Calculated properties

Q: What does GGA-PBEsol give for a Zn atom occupying an In lattice site (site 3 of 3) in In3GaAs4 (P-4m2, tetragonal) (on 1 of 12 sublattice sites) (remark: doubtful)?
A: The total spin moment m_s of the cell is 0.430 Bohr magnetons and the largest atomic spin magnetic moment is 0.047 Bohr magnetons.

Task: estimate the TPSS result for ZnN6 (C2, monoclinic) (remark: doubtful: it includes the strain energy of another functional's geometry).
Answer: enthalpy of formation 0.49 eV atom⁻¹
Measurements on ZnN6 (phase not stated) find a formation enthalpy of 52 kcal/mol (298.15 K).

Q: What does r²SCAN give for a (110)-oriented surface of Sc2FeIn (P4/mmm, tetragonal) (6.7 Å slab)?
A: The surface energy σ is 1.23 J/m².

Task: estimate the rVV10 result for PrOI (Cmme).
Answer: unit-cell edge length a 5.836 Å, cell parameter along the b axis 5.838 Å and c lattice constant 9.087 Å

Q: What does LDA give for HfZrTa2Nb2 (Cm, monoclinic)?
A: The average DOS within approximately ±0.4 eV of the Fermi level is 1.321 states/eV per atom.

Task: estimate the HSE result for a Ga atom occupying an In lattice site in LaNi2In (Pmma, orthorhombic) (on 1 of 8 sublattice sites).
Answer: average DOS within approximately ±0.4 eV of the Fermi level 0.420 states/eV per atom

Q: What does HSE give for a neutral Cu-on-Te antisite (6-fold site) in CaLaCuTe3 (Cmcm) (36-atom cell)?
A: The theoretical widest DOS gap near the Fermi level E_F is 1.036 eV and the theoretical electronic gap between occupied and empty levels is 0.000 eV.

Q: What does GGA-PBEsol give for a (110)-oriented surface of SrPt2In3 (Cmcm, orthorhombic) (6.7 Å slab)?
A: The theoretical bandgap is 0.00 eV.

Task: estimate the OFR2 result for a two-dimensional (2D) nanosheet of SnS (Cmc21, orthorhombic) (3L).
Answer: electron affinity (EA) 3.31 eV
Experiment gives SnS (Pnma) an electron affinity of 3.65 eV (single crystal, 300 K, XPS and IPES).

Task: estimate the r²SCAN result for a neutral vacant Sn site in Cr2Ni9Sn (P4/mmm, tetragonal) (pure-element reservoirs, 48-atom supercell).
Answer: formation enthalpy 2.52 eV

Q: What does WC give for a (110)-oriented surface of SiN2 (Pa-3, cubic) (7.9 Å slab)?
A: The ionisation energy is 5.40 eV.

Q: What does r²SCAN give for a neutral vacant Li site in argyrodite Li6PO5Cl (pure-element reservoirs, 52-atom supercell)?
A: The formation enthalpy is 4.70 eV.

Q: What does BLYP give for the (10-10) surface of MgO (P63mc) (11.3 Å film)?
A: The electron affinity (EA) is 2.84 eV.
Experimentally, MgO (Fm-3m) has an electron affinity of 1 eV.

Task: estimate the optB86b-vdW result for a Bi atom occupying a Pt lattice site in PtTeCl2 (P21/m, monoclinic) (on 1 of 8 sublattice sites).
Answer: total spin moment m_s of the cell 0.999 Bohr magnetons and largest atomic spin magnetic moment 0.320 Bohr magnetons

Q: What does HSE give for a Cd atom occupying an In lattice site (site 3 of 4) in In4AlP4As (Imm2, orthorhombic) (on 1 of 12 sublattice sites)?
A: The theoretical widest DOS gap near the Fermi level E_F is 1.362 eV and the theoretical electronic gap between occupied and empty levels is 0.000 eV.

Q: What does optB88-vdW give for a Sn atom occupying a Si lattice site in MgLaRhSi2 (I-4m2, tetragonal) (on 1 of 10 sublattice sites)?
A: The average DOS within approximately ±0.4 eV of the Fermi level is 0.504 states/eV per atom.

Task: estimate the MS-B86bl result for V substituting for In in Nb3In (Pm-3n) (12.5% V).
Answer: average DOS within approximately ±0.4 eV of the Fermi level 1.169 states/eV per atom

Q: What does EAM (force field) give for MgZrPdCu (F-43m, cubic)?
A: The polycrystalline longitudinal elastic wave velocity v_l is 4.871 km s⁻¹, the aggregate shear-wave velocity V_S is 2.267 km s⁻¹ and the Debye temperature derived from elastic moduli is 292.9 K.

Task: estimate the r²SCAN result for PbSn3Te4 (Cmmm, orthorhombic).
Answer: unit-cell edge length a 9.077 Å, cell parameter along the b axis 12.83 Å and c lattice constant 4.533 Å

Task: estimate the r²SCAN result for TiSiNbGe3 (C2, monoclinic).
Answer: unit-cell edge length a 4.963 Å, cell parameter along the b axis 8.602 Å, c lattice constant 5.032 Å, crystallographic density D_x 6.872 g cm⁻³, mean NN distance 2.602 Å and conventional unit cell angle β 119.5 deg

Task: estimate the HSE result for the (110) surface of BeH2 (I-42d) (13.9 Å film).
Answer: ionisation energy 8.46 eV

Task: estimate the HISS result for Ba4Pb2Bi5 (P2/m, monoclinic).
Answer: average DOS within approximately ±0.4 eV of the Fermi level 0.368 states/eV per atom

Task: estimate the GGA-PBEsol result for Ti4CuNiAl6 (P-3m1, trigonal).
Answer: enthalpy of formation -0.44 eV atom⁻¹

Q: What does r²SCAN give for a (100)-oriented surface of Zr2ZnN (Cmcm, orthorhombic) (4.9 Å slab)?
A: The mean NN distance is 2.284 Å, the film thickness t from the outermost nuclear positions is 3.350 Å and the shortest interatomic distance d_min is 2.119 Å.

Task: estimate the LDA result for P substituting for Se (next to 6 Pb) in Pb4SnS3Se2 (Cm) (1 in 6).
Answer: ΔE_sub 1.43 eV

Q: What does HSE give for Ta2Mo5C3N4 (P-6m2, hexagonal)?
A: The enthalpy of formation is -0.32 eV atom⁻¹.

Q: What does LDA give for a neutral vacant Ta site in TaPd6Bi (P4/mmm, tetragonal) (32-atom supercell)?
A: The average DOS within approximately ±0.4 eV of the Fermi level is 0.455 states/eV per atom.

Q: What does r²SCAN give for HfTiGe4 (Amm2, orthorhombic) (remark: doubtful: it includes the strain energy of another functional's geometry)?
A: The enthalpy of formation is -0.44 eV atom⁻¹.

Q: What does r²SCAN give for a neutral F interstitial in CsNaPbF6 (P312) (27-atom cell)?
A: The theoretical electronic gap between occupied and empty levels is 2.054 eV.

Q: What does HSE give for a (100)-oriented surface of NaCoF3 (Pnma, orthorhombic) (5.6 Å slab) (remark: not the ground state)?
A: The theoretical bandgap is 4.62 eV.

Q: What does GGA-PBEsol give for Ru substituting for Fe (site 5 of 5) in Fe5Co7 (P3m1) (20% Ru) (remark: doubtful)?
A: The unit-cell edge length a is 2.488 Å, the c lattice constant is 23.96 Å, the average distance from the impurity site to the 12 nearest atoms is 2.509 Å and the lattice volume change on a per-atom basis is 4.127 %.

Task: estimate the HSE result for VCrB2 (Amm2).
Answer: average DOS within approximately ±0.4 eV of the Fermi level 0.351 states/eV per atom